Simulation summary

At the r²SCAN + transition-state theory level, hydrogen interstitial (H_i) in low-density amorphous InGaZnO4, density 5.53 g/cc (168-atom model no. 8) (remark: a learned potential made the glass; the activation energy is too high, to judge by measurements) shows a log10 of the defect's diffusivity in cm²/s (at 100 °C, Fermi level at the conduction band minimum, with trapping at charge -1) of -18.9, a log10 of the defect's diffusivity in cm²/s (at 200 °C, Fermi level at the conduction band minimum, with trapping at charge -1) of -15.1, a log10 of the defect's diffusivity in cm²/s (at 300 °C, Fermi level at the conduction band minimum, with trapping at charge -1) of -12.7 and a log10 of the defect's diffusivity in cm²/s (at 400 °C, Fermi level at the conduction band minimum, with trapping at charge -1) of -10.9.

According to r²SCAN + transition-state theory, interstitial H in non-crystalline Ga-Zn oxide of metal ratio Ga:Zn = 1:1 (162-atom model no. 7) (remark: a learned potential made the glass; the activation energy is too high, to judge by measurements) has a log10 of the defect's diffusivity in cm²/s (charge +1, at 100 °C) of -18.6, a log10 of the defect's diffusivity in cm²/s (charge +1, at 200 °C) of -15.0, a log10 of the defect's diffusivity in cm²/s (charge +1, at 300 °C) of -12.6 and a log10 of the defect's diffusivity in cm²/s (charge +1, at 400 °C) of -11.0.

According to DD-PBE0 + transition-state theory with r²SCAN prefactors, vacant O site in amorphous In2O3 (180-atom model no. 1) (remark: a learned potential made the glass; not checked against measurements; corrected for the glass's own relaxation; a lower path may be missing) has a log10 of the defect's diffusivity in cm²/s (charge +2, at 100 °C) of -13.2, a log10 of the defect's diffusivity in cm²/s (charge +2, at 200 °C) of -10.7, a log10 of the defect's diffusivity in cm²/s (charge +2, at 300 °C) of -9.1 and a log10 of the defect's diffusivity in cm²/s (charge +2, at 400 °C) of -8.1.

At the HSE06 + transition-state theory with r²SCAN prefactors level, an O vacancy in amorphous In-Ga oxide (In:Ga = 1:2) (180-atom sample no. 1) (remark: a learned potential made the glass; not checked against measurements; a lower path may be missing) shows a log10 of the defect's diffusivity in cm²/s (charge +2, at 100 °C) of -18.0, a log10 of the defect's diffusivity in cm²/s (charge +2, at 200 °C) of -14.2, a log10 of the defect's diffusivity in cm²/s (charge +2, at 300 °C) of -11.7 and a log10 of the defect's diffusivity in cm²/s (charge +2, at 400 °C) of -10.0.